MACE-MPA-0 (machine-learned potential) predicts that the (1 1 0) orthorhombic Hf3AlN surface in Cmcm, orthorhombic (12.6 Å thick) has a surface energy σ of 2.04 J/m2.
PET-OMat-S (machine-learned potential) gives tetragonal Ba2MnFeO6 in P4/mmm, tetragonal an elastic modulus C44 of 88.49 GPa.
DFT-HSE06 gives Sc3Ga5BAl3N12 in P31m a calculated band gap of 3.52 eV.
PBEsol+D3 gives InGaSb2 in P3m1 a bulk modulus of 49 GPa.
rVV10 predicts that a sheet of monoclinic WMoO6 in Pm, monoclinic (2 ML) has a ⟨dNN⟩ of 1.791 Å, a distance between the outermost atomic planes of 13.57 Å and an average interlayer spacing of 7.155 Å.
DFT (LDA) gives S substituting for N (next to 3 Ta and 3 V) in TaNbVN3 in P3m1 (1 in 12) a cell length a of 2.895 Å, a unit cell dimension c of 8.396 Å, a mean dopant–neighbour distance over the 6 closest atoms of 2.267 Å and an atomic volume change ΔΩ/Ω0 of 3.735 %.
DFT-PBE predicts that the (0 1 0) monoclinic Sn2Si2Ge3C surface in Cm, monoclinic (7.8 Å thick) has a work function of 4.28 eV.
DFT-PBE gives the (10-10) surface of AuCuSn2 in P-3m1 (7.5 Å film) a near-Fermi-level density of states (DOS, window half-width ≈ 0.2 eV) of 0.567 states/eV per atom.
DFT-r2SCAN predicts that neutral Se on the Ni site in tetragonal LiAlNi4Se8 in I-4m2, tetragonal (28 atoms per supercell) has a near-Fermi-level density of states (DOS, window half-width ≈ 0.4 eV) of 0.631 states/eV per atom.
DFT-PBEsol predicts that the (100) surface of PdNiGaAs in Pmn21 (5.2 Å film) has a near-Fermi-level density of states (DOS, window half-width ≈ 0.2 eV) of 0.595 states/eV per atom.
DFT-PBE predicts that neutral Se on the Pt site (site 3 of 3) in a sheet of PtSeTe (36-atom supercell, referenced to the pure elements) has an E_form of 1.57 eV.
DFT (LDA) gives the (11-20) trigonal Si3Ge2Sn surface in P3m1, trigonal (H-passivated thin film, t = 4.0 Å) (remark: doubtful: it includes the strain energy of another functional's geometry) a surface energy referenced to the bulk and molecular H2 of 0.070 J/m2.
PBE+D3 gives Sn4S5Se3 in Cm (remark: doubtful: it includes the strain energy of another functional's geometry) a heat of formation of -0.42 eV per atom.
MACE-MPA-0 (machine-learned potential) gives the (001) surface of TiO2-II in Pbcn (4.9 Å film) a surface energy σ of 0.66 J/m2. Experiment gives TiO2 (rutile, P42/mnm) a mean surface energy of 2.2 J/m² (anhydrous surface).
DFT-PBEsol predicts that trigonal Na12Zn2SeS7 in P3m1, trigonal has a calculated band gap of 1.99 eV.
SCAN predicts that the (0 1 0) orthorhombic WMoGeSi3 surface in Amm2, orthorhombic (9.1 Å thick) has a work function of 4.34 eV.
SCAN gives the (1 0 0) D022-TiGa3 surface (9.5 Å thick) (remark: doubtful: it includes the strain energy of another functional's geometry) a surface energy σ of 1.74 J/m2.
DFT-PBE gives the (11-20) hexagonal ScTlS2 surface in P63/mmc, hexagonal (3.8 Å thick) an EA of 3.19 eV.
DFT-r2SCAN gives a neutral vacant C site (site 3 of 3) in triclinic Si5C3 in P1, triclinic (carbon-rich, 32 atoms/cell) an E_form of 0.70 eV.
r2SCAN+D3(BJ) predicts that rhombohedral AsP in R3m, rhombohedral has a shear modulus (VRH average) of 47.11 GPa, a polycrystalline Young's modulus (Hill) of 110.4 GPa, a mixing energy relative to As and P in the R-3m structure of 49.49 meV/atom and a Hill-averaged Poisson ratio of 0.172.
PET-OMat-S (machine-learned potential) predicts that the (11-20) trigonal B2NP surface in P3m1, trigonal (5.8 Å thick) has a surface energy σ of -0.50 J/m2.
SevenNet-0 (machine-learned potential) gives Si3Ge3N8 in C2 a heat of formation of -0.56 eV per atom.
PBE+D3(BJ) gives zinc-blende aluminum arsenide a heat of formation of -0.42 eV per atom. In experiments on it, the formation enthalpy is -27.8 kcal/mol (298 K).
DFT-PBE predicts that substitutional Se on the S site (8-fold site) in tetragonal RbCu4S3 in P4/mmm, tetragonal (site fraction 1/12) (remark: doubtful: it includes the strain energy of another functional's geometry) has a substitution energy E_sub of 0.33 eV.